With r²SCAN+U+rVV10 shifted to the HSE06 gap, we obtain for CeMnInCl6 (P-31c) a refractive index n (λ → ∞) of 1.72, a clamped-ion dielectric permittivity ε(∞) of 2.95, a refractive index at 589 nm of 1.74, a Δn(λ → ∞) of 0.017, a Δn at 589 nm of 0.017 and an Abbe value of 43. With r²SCAN shifted to the HSE06 gap, we obtain for KLuFeS3 (Cm) a refractive index n (λ → ∞) of 2.29, a clamped-ion dielectric permittivity ε(∞) of 5.29, a refractive index at 589 nm of 2.38, a Δn(λ → ∞) of 0.543, a Δn at 589 nm of 0.693 and a direct absorption onset at α = 1 μm⁻¹ of 1.87 eV. Calculations on Ta(PO4)2 (No. 62) with r²SCAN shifted to the HSE06 gap yield a refractive index n (λ → ∞) of 2.27 and a refractive index at 589 nm of 1.27. With r²SCAN shifted to the HSE06 gap, we obtain for Ca6N3Se (P21/m) a refractive index n (λ → ∞) of 2.51, a clamped-ion dielectric permittivity ε(∞) of 6.33, a refractive index at 589 nm of 2.47, a Δn(λ → ∞) of 0.158, a Δn at 589 nm of 0.494 and a direct absorption onset at α = 1 μm⁻¹ of 1.41 eV. With r²SCAN shifted to the HSE06 gap, we obtain for Rb2Cr2NpS6 (C2/m) a refractive index n (λ → ∞) of 2.31, a clamped-ion dielectric permittivity ε(∞) of 5.36, a refractive index at 589 nm of 2.46, a Δn(λ → ∞) of 0.266, a Δn at 589 nm of 0.357 and a direct absorption onset at α = 1 μm⁻¹ of 3.00 eV. With r²SCAN shifted to the HSE06 gap, we obtain for Li3HfV2Se6 (C2/m) a refractive index n (λ → ∞) of 2.90, a refractive index at 589 nm of 2.83, a Δn(λ → ∞) of 0.686, a Δn at 589 nm of 0.495 and a direct absorption onset at α = 1 μm⁻¹ of 1.21 eV. With r²SCAN+U shifted to the HSE06 gap, we obtain for Na3CeI6 (No. 5) a refractive index n (λ → ∞) of 1.76, a clamped-ion dielectric permittivity ε(∞) of 3.11, a refractive index at 589 nm of 1.80, a Δn(λ → ∞) of 0.011, a Δn at 589 nm of 0.012 and an Abbe value of 34. With r²SCAN+U shifted to the HSE06 gap, we obtain for KCa2CeBr8 (No. 10) a refractive index n (λ → ∞) of 1.65, a clamped-ion dielectric permittivity ε(∞) of 2.71, a refractive index at 589 nm of 1.66, a Δn(λ → ∞) of 0.025, a Δn at 589 nm of 0.027 and an Abbe value of 50. With r²SCAN shifted to the HSE06 gap, we obtain for Rb4CmF10 (No. 2) a refractive index n (λ → ∞) of 1.68, a clamped-ion dielectric permittivity ε(∞) of 2.84, a refractive index at 589 nm of 1.63, a Δn(λ → ∞) of 0.114, a Δn at 589 nm of 0.636 and a direct absorption onset at α = 1 μm⁻¹ of 1.24 eV. With r²SCAN+rVV10 shifted to the HSE06 gap, we obtain for LiNpCl6 (No. 12) a refractive index n (λ → ∞) of 1.93, a clamped-ion dielectric permittivity ε(∞) of 3.72, a refractive index at 589 nm of 2.02, a Δn(λ → ∞) of 0.064, a Δn at 589 nm of 0.088 and a direct absorption onset at α = 1 μm⁻¹ of 3.00 eV. Calculations on K2PuSnBr8 (P2/m) with r²SCAN+rVV10 shifted to the HSE06 gap yield a refractive index n (λ → ∞) of 3.85 and a direct absorption onset at α = 10 μm⁻¹ of 3.41 eV. Calculations on KFeVS3 (No. 11) with r²SCAN shifted to the HSE06 gap yield a refractive index n (λ → ∞) of 2.67, a clamped-ion dielectric permittivity ε(∞) of 7.21, a refractive index at 589 nm of 3.19, a Δn(λ → ∞) of 0.718, a Δn at 589 nm of 1.601 and a direct absorption onset at α = 1 μm⁻¹ of 1.76 eV. With r²SCAN shifted to the HSE06 gap, we obtain for NaTeF6 (No. 149) a refractive index n (λ → ∞) of 1.57, a clamped-ion dielectric permittivity ε(∞) of 2.48, a refractive index at 589 nm of 1.30, a Δn(λ → ∞) of 0.038, a Δn at 589 nm of 0.153 and a direct absorption onset at α = 1 μm⁻¹ of 1.81 eV. Calculations on Ba3NiO4 (R-3) with r²SCAN+U shifted to the HSE06 gap yield a refractive index n (λ → ∞) of 1.96, a clamped-ion dielectric permittivity ε(∞) of 3.85, a refractive index at 589 nm of 2.01, a Δn(λ → ∞) of 0.048, a Δn at 589 nm of 0.060 and an Abbe value of 25. Calculations on Ba4Fe3O10 (No. 64) with r²SCAN+U shifted to the HSE06 gap yield a refractive index n (λ → ∞) of 2.95, a clamped-ion dielectric permittivity ε(∞) of 8.80, a refractive index at 589 nm of 2.25, a Δn(λ → ∞) of 0.585, a Δn at 589 nm of 1.898 and a direct absorption onset at α = 1 μm⁻¹ of 1.02 eV. With r²SCAN+U+rVV10 shifted to the HSE06 gap, we obtain for FeO3 (No. 12) a refractive index n (λ → ∞) of 2.18, a clamped-ion dielectric permittivity ε(∞) of 4.89, a refractive index at 589 nm of 2.39, a Δn(λ → ∞) of 0.863, a Δn at 589 nm of 1.130 and an Abbe value of 5.9.